Relaxed structures from a DFT study of interstitial F at the perfect screw dislocation in Si (Fd-3m)

They can include metastable forms and reference structures, such as a clean host or a free molecule. Learned potentials proposed many of the starting structures, and made any amorphous part.

The defect in the dipole's cell (FSi576, charge -1), relaxed in r2SCAN:
577
Lattice="20.3435 -18.8596 1.9249 19.8426 18.8596 -1.9245 0 0 15.3992" pbc="T T T"
Si 28.89 9.812 -0.971
Si 13.284 8.96 -0.687
Si 26.658 9.063 -0.743
Si 13.279 6.606 -0.622
Si 15.502 9.773 -0.552
Si 24.41 13.019 -0.591
Si 17.765 5.875 -0.458
Si 24.444 5.925 -0.531
Si 19.982 6.684 -0.451
Si 19.973 9.041 -0.496
Si 22.194 9.847 -0.543
Si 15.501 12.131 -0.522
Si 22.189 12.206 -0.492
Si 17.719 12.935 -0.448
Si 17.793 3.521 -0.314
Si 17.696 15.29 -0.319
Si 19.908 16.108 -0.298
Si 19.849 18.46 -0.053
Si 26.724 -0.361 0.049
Si 15.74 0.361 -0.02
Si 22.344 0.417 -0.009
Si 39.053 0.387 0.004
Si 13.574 -0.455 0.052
Si 5.597 0.444 0.077
Si 24.661 -3.495 0.417
Si 13.506 -2.813 0.361
Si 5.484 2.788 0.355
Si 34.505 3.465 0.365
Si 32.279 2.645 0.479
Si 11.32 -3.703 0.641
Si 26.888 -2.693 0.559
Si 7.716 3.509 0.608
Si 11.306 -6.022 0.712
Si 7.709 5.884 0.705
Si 30.018 6.663 0.827
Si 29.142 -9.028 0.927
Si 29.139 -6.66 0.855
Si 30.018 9.024 0.905
Si 9.054 -6.688 1.033
Si 9.924 9.016 0.976
Si 9.924 6.652 1.053
Si 31.356 -5.89 1.182
Si 27.776 3.606 1.206
Si 27.781 5.95 1.156
Si 12.161 9.76 1.19
Si 25.537 9.872 1.212
Si 31.343 -3.51 1.281
F 29.532 0.535 1.336
Si 14.411 5.84 1.347
Si 25.54 12.23 1.283
Si 6.764 -2.662 1.371
Si 12.205 2.676 1.352
Si 16.633 6.645 1.44
Si 23.322 6.711 1.4
Si 16.626 9.001 1.388
Si 23.317 9.07 1.364
Si 18.846 9.808 1.428
Si 14.377 12.915 1.389
Si 4.543 -3.48 1.488
Si 33.576 -2.798 1.522
Si 25.579 2.796 1.541
Si 14.427 3.483 1.496
Si 21.103 5.907 1.481
Si 18.838 12.163 1.469
Si 21.056 12.971 1.456
Si 10.288 -0.55 1.602
Si 18.92 2.736 1.643
Si 21.13 3.551 1.619
Si 21.028 15.325 1.595
Si 33.428 -0.457 1.797
Si 2.195 0.421 1.9
Si 12.408 0.353 1.885
Si 18.996 0.386 1.918
Si 35.667 0.355 1.9
Si 25.658 0.458 1.948
Si 16.789 -0.432 1.962
Si 23.454 -0.363 1.976
Si 6.679 -0.338 2.023
Si 19.153 -16.12 2.167
Si 21.364 -15.303 2.194
Si 21.302 -3.528 2.226
Si 16.837 -2.785 2.192
Si 35.646 2.701 2.239
Si 21.343 -12.948 2.328
Si 19.096 -6.695 2.341
Si 14.623 -3.59 2.291
Si 23.52 -2.713 2.286
Si 4.357 3.577 2.281
Si 14.649 -13.027 2.448
Si 16.874 -12.221 2.363
Si 23.563 -12.145 2.407
Si 16.874 -9.861 2.417
Si 23.565 -9.786 2.444
Si 19.096 -9.053 2.38
Si 14.632 -5.945 2.417
Si 21.316 -5.885 2.358
Si 25.791 -6.62 2.53
Si 10.156 -2.773 2.508
Si 31.14 3.483 2.542
Si 12.411 -9.093 2.611
Si 25.784 -8.977 2.585
Si 12.416 -6.744 2.623
Si 28.034 -3.468 2.621
Si 28.024 -5.844 2.722
Si 8.813 2.867 2.655
Si 31.146 5.846 2.683
Si 8.713 0.561 2.929
Si 28.891 9.829 2.884
Si 7.935 -5.865 3.025
Si 11.059 5.848 3.045
Si 32.506 -6.749 3.102
Si 7.947 -3.496 3.147
Si 28.898 2.888 3.111
Si 26.647 6.752 3.103
Si 26.651 9.097 3.105
Si 30.239 -2.736 3.226
Si 11.061 3.481 3.184
Si 13.285 6.629 3.23
Si 13.279 8.99 3.162
Si 24.437 5.94 3.321
Si 15.504 9.78 3.296
Si 22.191 9.844 3.305
Si 15.498 12.136 3.324
Si 24.407 13.005 3.253
Si 34.702 -3.588 3.442
Si 17.757 5.869 3.388
Si 19.976 6.679 3.396
Si 19.97 9.036 3.351
Si 22.186 12.2 3.355
Si 17.716 12.941 3.4
Si 36.917 -2.784 3.544
Si 3.395 -2.714 3.473
Si 15.567 2.696 3.477
Si 17.782 3.513 3.529
Si 24.455 3.585 3.463
Si 17.693 15.298 3.529
Si 22.245 2.775 3.567
Si 19.905 16.109 3.554
Si 3.243 -0.374 3.812
Si 36.865 -0.43 3.767
Si 15.611 0.354 3.835
Si 39.074 0.385 3.822
Si 19.835 18.46 3.814
Si 13.385 -0.46 3.933
Si 20.12 -0.398 3.866
Si 5.409 0.438 3.893
Si 22.313 0.425 3.851
Si 32.467 0.361 3.86
Si 26.761 -0.286 3.976
Si 22.49 -16.09 4.094
Si 18.022 -15.347 4.122
Si 17.958 -3.567 4.132
Si 20.17 -2.75 4.116
Si 13.493 -2.804 4.209
Si 5.472 2.796 4.206
Si 34.521 3.484 4.224
Si 18 -12.989 4.267
Si 24.685 -12.93 4.334
Si 20.221 -12.179 4.262
Si 20.219 -9.821 4.307
Si 15.757 -6.725 4.329
Si 22.443 -6.653 4.31
Si 17.975 -5.922 4.259
Si 24.657 -3.472 4.279
Si 30.404 -0.598 4.345
Si 13.533 -12.242 4.421
Si 15.755 -9.083 4.358
Si 22.442 -9.014 4.354
Si 24.665 -5.84 4.414
Si 26.879 -2.647 4.431
Si 28.717 0.945 4.379
Si 32.305 2.683 4.359
Si 26.908 -12.15 4.508
Si 13.537 -9.889 4.491
Si 26.91 -9.795 4.524
Si 11.266 -5.9 4.548
Si 11.26 -3.526 4.455
Si 7.657 3.684 4.494
Si 7.669 6.003 4.571
Si 29.148 -6.684 4.703
Si 30.007 6.667 4.674
Si 29.14 -9.043 4.771
Si 9.931 9.022 4.826
Si 30.019 9.024 4.752
Si 9.05 -6.667 4.891
Si 9.922 6.664 4.898
Si 31.404 -6.023 5.014
Si 27.748 6.033 5.021
Si 31.404 -3.704 5.089
Si 27.762 3.71 5.072
Si 12.164 9.764 5.065
Si 25.529 9.875 5.071
Si 25.529 12.229 5.141
Si 6.773 -2.694 5.192
Si 12.215 2.647 5.229
Si 14.41 5.828 5.194
Si 23.311 6.719 5.25
Si 16.626 8.999 5.235
Si 23.309 9.074 5.216
Si 14.386 12.911 5.247
Si 4.55 -3.499 5.329
Si 14.435 3.466 5.348
Si 21.095 5.911 5.33
Si 16.631 6.64 5.29
Si 18.848 9.807 5.276
Si 18.842 12.165 5.315
Si 21.062 12.975 5.305
Si 33.59 -2.807 5.372
Si 25.576 2.823 5.398
Si 21.038 15.331 5.441
Si 8.693 0.531 5.451
Si 18.907 2.739 5.489
Si 21.115 3.556 5.468
Si 6.573 -0.371 5.727
Si 33.669 -0.447 5.673
Si 18.979 0.387 5.74
Si 16.788 -0.433 5.763
Si 23.383 -0.357 5.839
Si 2.197 0.417 5.794
Si 35.834 0.36 5.756
Si 25.564 0.471 5.798
Si 12.305 0.323 5.878
Si 19.156 -16.125 6.011
Si 21.369 -15.314 6.039
Si 16.83 -2.784 6.032
Si 14.619 -3.593 6.136
Si 21.289 -3.529 6.079
Si 23.499 -2.707 6.141
Si 35.668 2.7 6.087
Si 4.355 3.573 6.136
Si 21.348 -12.958 6.175
Si 16.875 -12.214 6.217
Si 19.095 -9.051 6.232
Si 19.091 -6.695 6.195
Si 21.309 -5.886 6.21
Si 14.654 -13.02 6.31
Si 23.567 -12.156 6.256
Si 16.873 -9.857 6.27
Si 23.562 -9.801 6.292
Si 14.633 -5.947 6.258
Si 31.085 3.424 6.35
Si 12.405 -9.084 6.433
Si 25.789 -9.022 6.428
Si 12.41 -6.728 6.425
Si 25.786 -6.662 6.372
Si 8.822 2.753 6.361
Si 28.015 -3.529 6.451
Si 10.165 -2.882 6.502
Si 31.104 5.804 6.529
Si 28.013 -5.888 6.566
Si 28.886 9.822 6.732
Si 30.449 -0.699 6.789
Si 10.27 -0.577 6.78
Si 28.878 2.555 6.78
Si 7.917 -5.861 6.884
Si 11.043 5.842 6.889
Si 32.512 -6.746 6.996
Si 7.916 -3.496 7.026
Si 30.275 -2.984 6.986
Si 11.031 3.475 7.007
Si 26.626 6.777 6.97
Si 13.288 8.955 7.01
Si 26.642 9.111 6.972
Si 13.282 6.602 7.076
Si 15.505 9.769 7.147
Si 24.41 13.016 7.114
Si 17.762 5.877 7.241
Si 24.423 5.947 7.171
Si 19.979 6.687 7.25
Si 19.971 9.043 7.204
Si 22.192 9.85 7.16
Si 15.506 12.126 7.176
Si 22.187 12.208 7.21
Si 34.712 -3.594 7.292
Si 3.413 -2.715 7.315
Si 15.581 2.704 7.337
Si 24.434 3.593 7.308
Si 17.724 12.932 7.251
Si 36.923 -2.786 7.402
Si 22.226 2.778 7.416
Si 17.79 3.523 7.385
Si 17.702 15.287 7.379
Si 19.913 16.106 7.401
Si 32.447 0.299 7.584
Si 19.856 18.458 7.646
Si 3.371 -0.373 7.67
Si 20.051 -0.401 7.721
Si 36.893 -0.435 7.663
Si 15.741 0.363 7.677
Si 22.238 0.427 7.701
Si 39.075 0.387 7.695
Si 13.575 -0.452 7.751
Si 26.665 -0.382 7.759
Si 5.596 0.442 7.775
Si 22.485 -16.09 7.952
Si 18.034 -15.341 7.972
Si 17.941 -3.568 7.981
Si 20.151 -2.753 7.966
Si 28.819 0.459 8.015
Si 18.008 -12.987 8.114
Si 20.225 -12.18 8.108
Si 17.96 -5.925 8.109
Si 24.638 -3.512 8.116
Si 13.507 -2.811 8.06
Si 5.484 2.786 8.054
Si 34.496 3.463 8.06
Si 24.686 -12.931 8.193
Si 20.219 -9.826 8.155
Si 15.74 -9.092 8.209
Si 22.439 -9.022 8.201
Si 15.74 -6.732 8.181
Si 22.434 -6.667 8.156
Si 32.271 2.634 8.157
Si 13.496 -12.253 8.269
Si 13.51 -9.883 8.336
Si 24.656 -5.869 8.254
Si 11.321 -3.7 8.341
Si 26.856 -2.706 8.265
Si 7.716 3.506 8.307
Si 26.902 -12.134 8.407
Si 26.907 -9.785 8.403
Si 11.307 -6.019 8.412
Si 7.709 5.879 8.406
Si 29.995 6.651 8.513
Si 29.145 -9.048 8.627
Si 29.15 -6.689 8.555
Si 30.01 9.013 8.602
Si 9.054 -6.681 8.735
Si 9.927 9.005 8.679
Si 27.765 3.597 8.78
Si 27.757 5.941 8.822
Si 9.925 6.644 8.755
Si 31.383 -5.966 8.895
Si 12.169 9.731 8.9
Si 25.532 9.882 8.935
Si 31.387 -3.615 8.991
Si 25.538 12.237 8.998
Si 6.764 -2.662 9.072
Si 12.206 2.677 9.054
Si 14.411 5.841 9.05
Si 16.633 6.644 9.143
Si 23.313 6.719 9.107
Si 16.626 9 9.09
Si 23.312 9.076 9.071
Si 18.846 9.807 9.131
Si 14.387 12.9 9.093
Si 4.543 -3.482 9.19
Si 33.598 -2.819 9.226
Si 25.573 2.795 9.22
Si 14.428 3.483 9.198
Si 21.096 5.912 9.187
Si 18.838 12.162 9.172
Si 21.055 12.97 9.16
Si 10.29 -0.548 9.303
Si 18.91 2.738 9.348
Si 21.117 3.556 9.326
Si 21.027 15.324 9.299
Si 33.544 -0.469 9.499
Si 23.345 -0.38 9.649
Si 2.201 0.418 9.6
Si 12.411 0.354 9.587
Si 18.971 0.388 9.635
Si 25.513 0.439 9.59
Si 35.746 0.355 9.597
Si 16.772 -0.433 9.671
Si 6.676 -0.338 9.723
Si 19.157 -16.121 9.866
Si 21.367 -15.304 9.893
Si 21.279 -3.54 9.923
Si 16.831 -2.787 9.894
Si 35.649 2.701 9.932
Si 21.345 -12.95 10.027
Si 19.086 -6.703 10.04
Si 14.619 -3.593 9.992
Si 23.489 -2.724 9.976
Si 4.359 3.575 9.981
Si 14.643 -13.033 10.143
Si 16.869 -12.225 10.06
Si 23.563 -12.148 10.106
Si 16.868 -9.866 10.116
Si 23.564 -9.791 10.142
Si 19.09 -9.059 10.078
Si 14.627 -5.949 10.117
Si 21.304 -5.895 10.056
Si 25.791 -6.632 10.223
Si 10.157 -2.771 10.209
Si 31.139 3.47 10.204
Si 12.403 -9.101 10.309
Si 25.784 -8.987 10.283
Si 12.412 -6.75 10.322
Si 28.039 -3.502 10.293
Si 28.029 -5.869 10.413
Si 8.812 2.867 10.356
Si 31.14 5.838 10.362
Si 28.804 0.52 10.496
Si 8.711 0.56 10.63
Si 28.889 9.825 10.58
Si 7.933 -5.861 10.728
Si 28.886 2.847 10.68
Si 11.058 5.846 10.75
Si 32.524 -6.787 10.819
Si 7.947 -3.493 10.849
Si 26.661 6.714 10.798
Si 26.658 9.072 10.814
Si 30.27 -2.825 10.89
Si 11.06 3.48 10.887
Si 13.286 6.624 10.938
Si 13.282 8.982 10.876
Si 24.44 5.93 11.018
Si 15.505 9.776 11.001
Si 22.189 9.843 11.012
Si 15.499 12.132 11.032
Si 24.406 13.008 10.964
Si 34.72 -3.603 11.144
Si 24.451 3.572 11.141
Si 17.756 5.869 11.094
Si 19.975 6.68 11.103
Si 19.968 9.036 11.057
Si 22.185 12.2 11.06
Si 17.717 12.94 11.106
Si 36.929 -2.789 11.246
Si 3.394 -2.716 11.176
Si 15.566 2.696 11.182
Si 17.781 3.513 11.236
Si 17.693 15.296 11.237
Si 22.242 2.769 11.265
Si 19.904 16.11 11.258
Si 3.242 -0.376 11.516
Si 36.894 -0.435 11.479
Si 26.784 -0.341 11.462
Si 15.609 0.355 11.547
Si 32.551 0.361 11.507
Si 39.093 0.385 11.529
Si 19.833 18.46 11.527
Si 13.384 -0.461 11.639
Si 20.11 -0.401 11.578
Si 5.407 0.438 11.595
Si 22.3 0.42 11.559
Si 30.452 -0.595 11.699
Si 22.492 -16.092 11.793
Si 18.024 -15.345 11.82
Si 17.955 -3.57 11.833
Si 20.166 -2.754 11.819
Si 13.493 -2.805 11.911
Si 5.471 2.796 11.907
Si 34.521 3.487 11.921
Si 18.002 -12.988 11.963
Si 24.685 -12.931 12.034
Si 20.222 -12.179 11.96
Si 20.218 -9.822 12.005
Si 15.754 -6.729 12.029
Si 22.439 -6.658 12.005
Si 17.972 -5.925 11.959
Si 24.644 -3.489 11.958
Si 32.3 2.683 12.035
Si 13.528 -12.248 12.115
Si 15.751 -9.086 12.057
Si 22.441 -9.017 12.052
Si 24.662 -5.852 12.105
Si 26.865 -2.671 12.079
Si 26.908 -12.152 12.208
Si 13.532 -9.893 12.187
Si 26.91 -9.798 12.224
Si 11.264 -5.903 12.247
Si 11.26 -3.528 12.155
Si 7.656 3.685 12.195
Si 7.668 6.004 12.272
Si 29.149 -6.691 12.401
Si 30.018 6.655 12.357
Si 30.017 9.017 12.445
Si 29.14 -9.049 12.472
Si 9.928 9.027 12.531
Si 9.049 -6.671 12.59
Si 9.921 6.668 12.6
Si 31.407 -6.043 12.716
Si 27.788 3.563 12.701
Si 27.79 5.919 12.683
Si 31.415 -3.727 12.782
Si 12.159 9.772 12.773
Si 25.536 9.86 12.773
Si 25.532 12.219 12.845
Si 6.773 -2.693 12.894
Si 12.214 2.646 12.931
Si 14.41 5.825 12.9
Si 16.626 8.998 12.94
Si 23.314 9.064 12.918
Si 4.549 -3.497 13.035
Si 21.103 5.905 13.034
Si 16.63 6.639 12.994
Si 23.322 6.706 12.952
Si 18.847 9.808 12.98
Si 18.842 12.165 13.019
Si 14.38 12.914 12.95
Si 21.061 12.976 13.008
Si 33.595 -2.817 13.065
Si 25.583 2.794 13.069
Si 14.434 3.464 13.053
Si 21.038 15.333 13.145
Si 8.692 0.531 13.151
Si 18.914 2.735 13.194
Si 21.124 3.549 13.171
Si 33.67 -0.454 13.367
Si 6.572 -0.37 13.429
Si 25.701 0.45 13.401
Si 16.798 -0.434 13.473
Si 23.478 -0.366 13.491
Si 2.196 0.419 13.501
Si 18.994 0.385 13.458
Si 35.834 0.359 13.454
Si 12.301 0.321 13.582
Si 19.158 -16.124 13.71
Si 21.37 -15.312 13.738
Si 16.832 -2.785 13.735
Si 14.62 -3.594 13.837
Si 21.3 -3.526 13.776
Si 23.519 -2.712 13.832
Si 35.666 2.7 13.786
Si 4.354 3.576 13.836
Si 21.349 -12.956 13.875
Si 16.879 -12.211 13.913
Si 19.098 -9.048 13.931
Si 19.096 -6.692 13.894
Si 21.317 -5.883 13.908
Si 14.658 -13.015 14.003
Si 23.569 -12.154 13.956
Si 16.876 -9.853 13.968
Si 23.564 -9.797 13.991
Si 14.633 -5.948 13.958
Si 12.405 -9.088 14.131
Si 25.791 -9.017 14.127
Si 12.409 -6.731 14.124
Si 25.787 -6.655 14.067
Si 28.009 -3.509 14.116
Si 30.422 -0.626 14.112
Si 8.821 2.753 14.062
Si 31.142 3.501 14.078
Si 10.165 -2.885 14.201
Si 31.141 5.864 14.225
Si 28.012 -5.873 14.255
Si 10.267 -0.579 14.481
Si 7.917 -5.865 14.583
Si 30.256 -2.893 14.611
Si 28.904 2.836 14.609
Si 11.041 5.844 14.589
Si 32.502 -6.733 14.71
Si 7.916 -3.499 14.726
Si 11.029 3.476 14.707
Si 26.664 6.708 14.65
Si 34.702 -3.591 14.997
Si 3.411 -2.71 15.017
Si 15.584 2.701 15.038
Si 24.465 3.569 15.001
Si 36.913 -2.783 15.105
Si 22.253 2.766 15.112
Si 32.372 0.315 15.22
Si 28.837 0.578 15.25
Si 3.371 -0.369 15.374
Si 20.123 -0.397 15.418
Si 36.861 -0.434 15.378
Si 22.485 -16.087 15.653
Si 18.033 -15.339 15.67
Si 17.956 -3.56 15.681
Si 20.171 -2.749 15.667
Si 18.008 -12.984 15.813
Si 20.227 -12.177 15.807
Si 17.971 -5.917 15.809
Si 24.687 -12.928 15.894
Si 20.223 -9.821 15.854
Si 15.753 -9.077 15.908
Si 22.444 -9.015 15.901
Si 15.751 -6.721 15.881
Si 22.444 -6.657 15.856
Si 13.529 -12.222 15.968
Si 13.525 -9.86 16.036
Si 24.668 -5.856 15.953
Si 26.902 -12.127 16.107
Si 26.907 -9.775 16.103
